Compound  Case  Theory  Remark  Result
+2 charge state of a peroxide created by self-trapping of holes in a-In-Ga-O (In-to-Ga ratio of 3 to 1)  mean of sites at the valence band edge, Fermi level at the conduction band edge, with respect to the perfect film  DD-PBE0  a learned potential made the glass; not checked against measurements, and a related check on crystals missed  charged-state formation energy (q = +2) 2.97 eV
N on O's site in amorphous InGaZnO4 of low density (5.24 g/cm³)  at an O site originally bonded to Ga at 1.86 Å, Ga at 1.90 Å, Zn at 2.03 Å, Zn at 2.27 Å, Fermi level at the conduction band minimum, against ½N2 and ½O2  HSE06  a learned potential made the glass; not checked against measurements, and a related check on crystals missed; one site in one model; includes a lasting rearrangement of the glass  charged-state formation energy (q = +1) 6.21 eV
NiCp adsorbed on Ni/Si-terminated NiSi(111)  -  rev-vdW-DF2  this method missed its lab check  formation energy w.r.t. Ni(s) + CH4(g) + H2(g) 4.07 eV
interstitial F in amorphous In-Ga-Zn oxide (In:Ga:Zn = 1:2:1)  at a site where it rests at charge -1 as a fluoride ion, with F bonded to Ga at 2.01 Å, In at 2.40 Å, Fermi level at the conduction band minimum, against ½F2  HISS  a learned potential made the glass; not checked against measurements; one site in one model  charged-state formation energy (q = -1) -3.71 eV